LaAg$_{4}$Zn (space group F$\bar{4}$3m, no. 216) was studied in r²SCAN (remark: metallic, and in good metals electrons carry most of the heat), where its K/G equals 3.43, its longitudinal sound velocity equals 3.65 km/s, its S-wave velocity V$_{S}$ equals 1.67 km/s, its mean sound velocity v$_{m}$ equals 1.88 km/s, its Debye temperature equals 205 K and its theoretical minimum κ$_{L}$ equals 0.52 W/m·K. Within r²SCAN, CaLaPtGe$_{2}$ (space group C2/m, no. 12) is found to have a mean Bader effective charge Q$_{B}$ of Ca of 1.38 e, a mean Bader effective charge Q$_{B}$ of La of 1.61 e, a mean Bader effective charge Q$_{B}$ of Pt of -1.37 e and a mean Bader effective charge Q$_{B}$ of Ge of -0.81 e. Within r2SCAN+rVV10 shifted to the HSE06 gap, C$_{15}$H$_{19}$NO$_{3}$S (space group P$\bar{1}$, no. 2) is found to have a RI (long-wavelength limit) of 1.72, an optical permittivity ε$_{opt}$ of 2.97, a n at 589 nm of 1.75, a long-wavelength birefringence of 0.182, a birefringence at 589 nm of 0.202 and a V-number of 35. Within r²SCAN, B2SO6 (space group Ibam) is found to have a shear modulus G of 56.7 GPa, a Young modulus of 138 GPa, a ν of 0.22, a mass per unit volume of 2.86 g/cm3, an incompressibility K of 76.6 GPa and a universal anisotropy index A^U of 1.6. ZrI3 (space group P63/mcm) was studied in r2SCAN+rVV10, where its imaginary dielectric function ε$_{2}$ (interband only) at 0.5 eV equals 1.6, its imaginary dielectric function ε$_{2}$ (interband only) at 0.75 eV equals 0.80, its imaginary dielectric function ε$_{2}$ (interband only) at 1 eV equals 0.37, its imaginary dielectric function ε$_{2}$ (interband only) at 1.25 eV equals 0.21, its imaginary dielectric function ε$_{2}$ (interband only) at 1.5 eV equals 0.14 and its imaginary dielectric function ε$_{2}$ (interband only) at 2 eV equals 0.18. Within HSE06, C$_{4}$H$_{14}$N$_{2}$O$_{11}$S$_{2}$U (space group C2/c, no. 15) is found to have a calculated band-gap energy of 4.31 eV. Within r²SCAN, BaRuIrGe$_{2}$ (space group I$\bar{4}$m2, no. 119) is found to have a Ge 4s orbital occupancy per atom of 1.5, a barycentre of the filled part of the Ge 4s band referenced to the Fermi energy of -8.90 eV, a Ge 4p orbital occupancy per atom of 3.0 and a barycentre of the filled part of the Ge 4p band referenced to the Fermi energy of -3.23 eV. Within r²SCAN, Ca$_{6}$Au$_{5}$Zn (space group Immm, no. 71) is found to have a ρλ along the worst axis of 13.2 ×10⁻¹⁶ Ω m².